First-principles data

Within optB88-vdW on rev-vdW-DF2 geometries, an ordered monolayer of the phosphonic acid C6H6F9O3P (R-PO(OH)2 → RPO3H* + H*, R = 1H,1H,2H,2H-perfluorohexyl, H* on a surface anion) on unmodified ZrO2(-111) in the monoclinic phase (3.38 molecules per nm², 3 per cell) (remark: this kind of calculation missed its lab check; such changes were mostly too negative) is found to have a change in work function on coating (the step in the vacuum level, with no band bending) of 0.49 eV.

Within r²SCAN+rVV10 on rev-vdW-DF2 geometries, an ordered monolayer of the carboxylic acid C5H10O2 (R-COOH → RCOO* + H*, R = butyl, H* on a surface anion) on pristine (100) face of MgO (4.55 molecules per nm², 2 per cell) (remark: this kind of calculation missed its lab check; such changes were mostly too negative) is found to have a change in work function on coating (the step in the vacuum level, with no band bending) of 0.89 eV.

Within r²SCAN+rVV10 on rev-vdW-DF2 geometries, an ordered monolayer of the thiol C11H25NS (R-SH → RS* + ½ H2, R = 11-aminoundecyl) on bare Ni(111) surface (4.81 molecules per nm², 1 per cell) (remark: this kind of calculation missed its lab check; such changes were mostly too negative) is found to have a change in work function on coating of -2.31 eV.

Within rev-vdW-DF2, an ordered monolayer of the phosphonic acid C7H9O3P (R-PO(OH)2 → RPO3H* + H*, R = benzyl, H* on a surface anion) on pristine α-Al2O3(0001) (3.41 molecules per nm², 2 per cell) (remark: this kind of calculation missed its lab check; such changes were mostly too negative; protons moved, so the layer isn't quite the equation's product; includes a rearrangement of the surface) is found to have a change in work function on coating (the step in the vacuum level, with no band bending) of -0.26 eV.

Within optB88-vdW on rev-vdW-DF2 geometries, an ordered monolayer of the thiol C11H24OS (R-SH → RS* + ½ H2, R = 11-hydroxyundecyl) on pristine (110) face of NiAl (3.46 molecules per nm², 2 per cell) (remark: this kind of calculation missed its lab check; such changes were mostly too negative; noisy by about 0.05 eV) is found to have a change in work function on coating of -1.45 eV.

An ordered monolayer of the silanetriol C18H40O3Si (O-H* + R-Si(OH)3 → O-Si(OH)2R* + H2O, R = octadecyl) on hydroxylated rutile SnO2(110), with 4.7 terminal OH and 4.7 bridging OH per nm² (3.11 molecules per nm², 2 per cell) was studied in rev-vdW-DF2 (remark: this kind of calculation missed its lab check; sensitive to the slab's thickness; such changes were mostly too negative; the silanes aren't cross-linked), where its change in work function on coating (the step in the vacuum level, with no band bending) equals 0.34 eV.

Within optB88-vdW on rev-vdW-DF2 geometries, an ordered monolayer of the phosphonic acid C18H39O3P (R-PO(OH)2 → RPO3* + H2, R = octadecyl) on bare Au(111) surface (3.43 molecules per nm², 1 per cell) (remark: this kind of calculation missed its lab check; such changes were mostly too negative; noisy by about 0.05 eV; without the herringbone reconstruction) is found to have a change in work function on coating of -0.02 eV.

An ordered monolayer of the phosphonic acid C11H23O3P (R-PO(OH)2 → RPO3H* + H*, R = undec-10-enyl, H* on a surface anion) on bare wurtzite ZnO(10-10) (2.39 molecules per nm², 2 per cell) was studied in rev-vdW-DF2 (remark: this kind of calculation missed its lab check; such changes were mostly too negative; protons moved, so the layer isn't quite the equation's product), where its change in work function on coating (the step in the vacuum level, with no band bending) equals 0.02 eV.

Within rev-vdW-DF2, an ordered monolayer of the carboxylic acid C5H10O2 (R-COOH → RCOO* + ½ H2, R = butyl) on bare Ta(110) surface (3.72 molecules per nm², 2 per cell) (remark: this kind of calculation missed its lab check; such changes were mostly too negative; a carboxylate has bent over, and binds through its carbon too) is found to have a change in work function on coating of -1.35 eV.

Within r²SCAN+rVV10 on rev-vdW-DF2 geometries, an ordered monolayer of the carboxylic acid C19H38O2 (R-COOH → RCOO* + ½ H2, R = octadecyl) on pristine (100) face of TiN (4.48 molecules per nm², 2 per cell) (remark: this kind of calculation missed its lab check; such changes were mostly too negative) is found to have a change in work function on coating of 0.19 eV.

An ordered monolayer of the thiol C12H26S (R-SH → RS* + ½ H2, R = dodecyl) on bare Nb(110) (5.21 molecules per nm², 2 per cell) was studied in BEEF-vdW on rev-vdW-DF2 geometries (remark: this kind of calculation missed its lab check; such changes were mostly too negative), where its change in work function on coating equals -2.17 eV.

An ordered monolayer of the phosphonic acid C11H25O4P (R-PO(OH)2 → RPO3H* + ½ H2, R = 11-hydroxyundecyl) on bare RuAl(110) (3.99 molecules per nm², 1 per cell) was studied in r²SCAN+rVV10 on rev-vdW-DF2 geometries (remark: this kind of calculation missed its lab check; r2SCAN+rVV10's magnetism here may be an artefact; such changes were mostly too negative), where its change in work function on coating equals -0.83 eV.

Within r²SCAN+rVV10 on rev-vdW-DF2 geometries, an ordered monolayer of the sulfonic acid C4H10O3S (R-SO3H → RSO3* + H*, R = butyl, H* on a surface anion) on pristine (110) face of RuO2 (5.1 molecules per nm², 2 per cell) (remark: this kind of calculation missed its lab check; r2SCAN+rVV10's magnetism here may be an artefact; such changes were mostly too negative; not every molecule is bonded to the surface; without spin, though the layer may be magnetic) is found to have a change in work function on coating of 0.54 eV.

Within rev-vdW-DF2, an ordered monolayer of C6H6O (R-OH → RO* + H*, R = phenyl, H* on a surface anion) on clean β-Ga2O3(010) (1.46 molecules per nm², 1 per cell) (remark: this kind of calculation missed its lab check; such changes were mostly too negative; includes a rearrangement of the surface) is found to have a change in work function on coating (the step in the vacuum level, with no band bending) of -0.18 eV.

Within rev-vdW-DF2, an ordered monolayer of the amine C6H7N (R-NH2 → RNH2*, R = phenyl) on bare Al(111) surface (4.15 molecules per nm², 2 per cell) (remark: this kind of calculation missed its lab check; such changes were mostly too negative; a thicker slab binds a little more weakly; not every molecule is bonded to the surface) is found to have a change in work function on coating of -1.41 eV.

Within r²SCAN+rVV10 on rev-vdW-DF2 geometries, an ordered monolayer of the sulfonic acid C8H18O3S (R-SO3H → RSO3* + ½ H2, R = octyl) on bare Ag(111) surface (3.97 molecules per nm², 2 per cell) (remark: this kind of calculation missed its lab check; such changes were mostly too negative) is found to have a change in work function on coating of -0.99 eV.

Within optB88-vdW on rev-vdW-DF2 geometries, an ordered monolayer of the phosphonic acid C6H6F9O3P (R-PO(OH)2 → RPO3H* + ½ H2, R = 1H,1H,2H,2H-perfluorohexyl) on bare Ir(111) surface (2.24 molecules per nm², 1 per cell) (remark: this kind of calculation missed its lab check; such changes were mostly too negative; noisy by about 0.05 eV) is found to have a change in work function on coating of -0.86 eV.

An ordered monolayer of the thiol C8H18S (R-SH → RS* + H*, R = octyl, H* on a surface anion) on clean rutile GeO2 (110) surface (3.74 molecules per nm², 2 per cell) was studied in optB88-vdW on rev-vdW-DF2 geometries (remark: this kind of calculation missed its lab check; sensitive to the slab's thickness; such changes were mostly too negative), where its change in work function on coating (the step in the vacuum level, with no band bending) equals -1.83 eV.

An ordered monolayer of the carboxylic acid C3H6O2 (R-COOH → RCOO* + ½ H2, R = ethyl) on bare W(110) (3.54 molecules per nm², 1 per cell) was studied in BEEF-vdW on rev-vdW-DF2 geometries (remark: this kind of calculation missed its lab check; such changes were mostly too negative; a carboxylate has bent over, and binds through its carbon too), where its change in work function on coating equals -0.98 eV.

Within r²SCAN+rVV10 on rev-vdW-DF2 geometries, an ordered monolayer of the sulfonic acid C4H10O3S (R-SO3H → RSO3* + H*, R = butyl, H* on a surface anion) on bare hexagonal La2O3(0001) (3.74 molecules per nm², 2 per cell) (remark: this kind of calculation missed its lab check; such changes were mostly too negative; includes a rearrangement of the surface) is found to have a change in work function on coating (the step in the vacuum level, with no band bending) of -0.64 eV.

Within rev-vdW-DF2, an ordered monolayer of the silanetriol C11H24O3Si (O-H* + R-Si(OH)3 → O-Si(OH)2R* + H2O, R = undec-10-enyl) on β-Si3N4(0001) with OH at 6.0 × 10¹⁴ cm⁻² and NH at 6.0 × 10¹⁴ cm⁻² (2 molecules per nm², 1 per cell) (remark: this kind of calculation missed its lab check; such changes were mostly too negative; the silanes aren't cross-linked) is found to have a change in work function on coating (the step in the vacuum level, with no band bending) of -0.36 eV.

Within r²SCAN+rVV10 on rev-vdW-DF2 geometries, an ordered monolayer of the carboxylic acid C13H23F3O2 (R-COOH → RCOO* + H*, R = 12,12,12-trifluorododecyl, H* on a surface anion) on pristine (10-10) face of GaN (2.43 molecules per nm², 2 per cell) (remark: this kind of calculation missed its lab check; such changes were mostly too negative) is found to have a change in work function on coating (the step in the vacuum level, with no band bending) of -0.52 eV.

An ordered monolayer of the phosphonic acid C10H6F17O3P (R-PO(OH)2 → RPO3H* + ½ H2, R = 1H,1H,2H,2H-perfluorodecyl) on bare Cu(111) surface (2.6 molecules per nm², 1 per cell) was studied in optB88-vdW on rev-vdW-DF2 geometries (remark: this kind of calculation missed its lab check; such changes were mostly too negative; noisy by about 0.05 eV), where its change in work function on coating equals -0.14 eV.

An ordered monolayer of the amine C10H6F17N (R-NH2 → RNH2*, R = 1H,1H,2H,2H-perfluorodecyl) on bare tetragonal SrTiO3(001), SrO-ended (2.2 molecules per nm², 2 per cell) was studied in rev-vdW-DF2 (remark: this kind of calculation missed its lab check; such changes were mostly too negative), where its change in work function on coating (the step in the vacuum level, with no band bending) equals -0.25 eV.

An ordered monolayer of the amine C12H27N (R-NH2 → RNH2*, R = dodecyl) on bare Pt(111) surface (4.28 molecules per nm², 2 per cell) was studied in r²SCAN+rVV10 on rev-vdW-DF2 geometries (remark: this kind of calculation missed its lab check; such changes were mostly too negative), where its change in work function on coating equals -3.47 eV.

An ordered monolayer of the phosphonic acid C6H7O3P (R-PO(OH)2 → RPO3H* + ½ H2, R = phenyl) on bare tetragonal W2N(001), of the β-Mo2N type (3.64 molecules per nm², 2 per cell) was studied in rev-vdW-DF2 (remark: this kind of calculation missed its lab check; such changes were mostly too negative), where its change in work function on coating equals -1.68 eV.

An ordered monolayer of the amine C4H11N (R-NH2 → RNH2*, R = butyl) on Ta-terminated (0001) face of θ-TaN (5.38 molecules per nm², 2 per cell) was studied in BEEF-vdW on rev-vdW-DF2 geometries (remark: this kind of calculation missed its lab check; such changes were mostly too negative), where its change in work function on coating equals -3.10 eV.